compound, space group, system, functional, remark, cell volume per atom [A^3/atom]
ordered GeS0.4Se0.6, I4/mmm, -, r2SCAN meta-GGA, -, 21
BeMg3S4, P-43m, -, HSE06 hybrid DFT, -, 20
CrRh3, Pm-3m, +2.4% uniaxial strain along [111], DFT (PBEsol), -, 13
Rh7Si, Fm-3m, -, N12, -, 13
Hf3Nb3Pt2, Pmm2, -, r2SCAN+SOC, -, 18
In3Al2B2N7, I4mm, at 6 GPa, r2SCAN meta-GGA, -, 10
MoInOF2, P4/mmm, -, DFT (PBEsol), -, 14
Sc4CoCu2Ga, R-3m, -1.2% biaxial strain in the (10-10) plane, PET-OMat-S (machine-learned potential), -, 17
Mg2GaBiO6, R3, -, TPSSh, -, 11
Pb2ZnSnTe4, P4/mmm, at 0.5 GPa, DFT (PBEsol), -, 30
ordered Hg0.5Zn0.5Se, Cm, -0.75% uniaxial strain along [11-20], DFT (PBEsol), doubtful: it relaxed to a cell whose proportions differ from the given one's by over 8%, 26
LiNi5, R32, no spin, DFT (PBEsol), -, 10